First-principles data

We ran DFT (r2SCAN) on EuY2O4 in Fd-3m and found that its magnetization M is 0.00 μ_B/atom.
We ran DFT (r2SCAN) on CsTa(PO4)2 in R-3 and found that its magnetization M is 0.00 μ_B/atom.
We ran r²SCAN+D4 on PtIBr in R-3 and found that its magnetization M is 0.00 μ_B/atom.
When K4MnPtS4 in C2/c is calculated with DFT (r2SCAN), the magnetization M is 0.00 μ_B/atom.
When SrCu2O2 in I4_1/amd is calculated with r²SCANh, the magnetization M is 0.00 μ_B/atom.
We ran DFT-PBE on HoCdIO6 in P-31c (remark: 4f moments left out) and found that its magnetization M is 0.00 μ_B/atom.
When CsFeO2 in I-42d is calculated with r²SCAN+U, the magnetization M is 0.00 μ_B/atom.
We ran DFT-PBE on MnFe2IrPt2 in P4/mmm and found that its magnetization M is 0.00 μ_B/atom.
We ran r²SCAN+U on KNaNi2O4 in C2/m and found that its magnetization M is 0.00 μ_B/atom.
When Pd2CuAuBe in P4/nmm is calculated with DFT (r2SCAN), the magnetization M is 0.00 μ_B/atom.
We ran DFT (r2SCAN) on TiNbO4 in Cmmm and found that its magnetization M is 0.13 μ_B/atom.
When RbLiSe in P4/nmm is calculated with DFT-PBE, the magnetization M is 0.00 μ_B/atom.
When S2O3Cl4 in P1 is calculated with r²SCAN+D4, the magnetization M is 0.00 μ_B/atom.
When K2PdTe2 in Immm is calculated with DFT (r2SCAN), the magnetization M is 0.00 μ_B/atom.
We ran optB86b-vdW on HBrO in Pnma and found that its magnetization M is 0.00 μ_B/atom.
When FeTiSbO6 in R3 is calculated with r²SCAN+U, the magnetization M is 0.00 μ_B/atom.